Simulation summary

crystal & symmetry & case & functional & remark & net spin moment [μ_B/atom] & observed \\
\hline
Ni2GeO4 & Fd-3m & +0.75% biaxial strain in the (001) plane & DFT (LDA) & - & 0.6 & - \\
SrTiO$_2$ & R3m & - & vdW-DF-C09 & - & 0.2 & - \\
L21 Ni$_2$MnGa & - & - & DFT-PBE & - & 1.0 & saturation moment per atom = 1.05 μB \\
MoVSe$_4$ & P$\bar{6}$m2 & (0001) plane strained biaxially by -2.25% & DFT (LDA) & - & 0.1 & - \\
L12 Fe$_3$Pt & Pm$\bar{3}$m & - & DFT-PBEsol & - & 2.0 & saturation moment per atom = 2.24 μB (Cu3Au type, 0 K, ordered state) \\
ZrV$_3$O$_8$ & C2/m & -1% uniaxial strain parallel to [010] & DFT-PBEsol & - & 0.2 & - \\
CrH2 & Fm-3m & - & DFT (LDA) & not the ground state; doubtful & 0.0 & - \\
RhCo & R$\bar{3}$m & - & DFT-r2SCAN & - & 1.4 & - \\
TaVS5 & I4mm & on the lattice of TaNbS5 & DFT-PBEsol & - & 0.1 & - \\
NiRu & P4/mmm & constrained to the NiFe lattice & DFT-r2SCAN & - & 0.0 & - \\
PtNi5 & Pmmm & -2% uniaxial strain along [001] & DFT-PBEsol & - & 0.6 & - \\
face-centered cubic cobalt metal & - & - & DFT-r2SCAN & - & 1.8 & saturation moment per atom = 1.74 μB (fcc, saturation magnetization) \\
Ti$_3$Mn$_3$InSb & Amm2 & (001) plane strained biaxially by +1.6% & DFT-PBEsol & doubtful & 0.6 & - \\
Ba$_3$CoNbO$_7$ & Aea2 & - & DFT-r2SCAN & - & 0.0 & - \\
calcite-type chromium(III) borate & - & - & SCAN & - & 0.6 & - \\
CoNi$_5$O$_6$ & P$\bar{3}$m1 & (0001) plane strained biaxially by +1.2% & DFT-PBEsol & - & 0.1 & - \\
MnFePt$_2$Ni$_4$ & C2/m & +1.5% uniaxial strain parallel to [001] & DFT-PBE & - & 1.2 & - \\
MnFe$_4$Pt$_2$Co$_3$ & Pm & - & DFT-PBE & - & 2.0 & - \\
Fe$_4$Co & Fmmm & - & DFT-PBEsol & - & 2.2 & - \\
LuFe$_6$Ge$_3$Si$_3$ & P$\bar{6}$m2 & - & vdW-DF-C09 & - & 0.5 & - \\
Fe$_2$Ni & I4/mmm & initial structure: Fmmm & DFT-PBE & - & 1.9 & - \\
ZnMnTe$_2$ & Pmmm & - & revTPSS & - & 0.0 & - \\
K$_2$OsCl$_5$Br & I4mm & - & DFT-r2SCAN & - & 0.2 & - \\
Ge2VSbSe5 & P3m1 & - & DFT (LDA) & - & 0.2 & - \\
Hf$_4$MnPb$_2$ & I4/mcm & - & DFT-PBE & - & 0.0 & - \\
cubic monostrontium ruthenate & - & - & WC & - & 0.3 & SrRuO3 (orthorhombic perovskite, Pnma): saturation moment per atom = 0.28 μB \\
VFe$_2$Co & P4/mmm & -1.5% uniaxial strain parallel to [100] & DFT-PBEsol & doubtful & 1.1 & - \\
KCoO$_2$ & Cmme & - & DFT-PBEsol & - & 0.0 & - \\
Mn$_3$IrN & P$\bar{4}$m2 & -2.4% uniaxial strain parallel to [100] & DFT-PBE & - & 0.0 & - \\
MoNbTi$_2$O$_8$ & C2/m & under an applied pressure of 4 GPa & DFT-PBEsol & - & 0.1 & - \\
RuCo & Pm-3m & - & DFT-r2SCAN & - & 1.7 & - \\
K$_2$Ni$_2$Ta$_4$O$_{13}$ & C2/m & - & PBE+U & - & 0.2 & - \\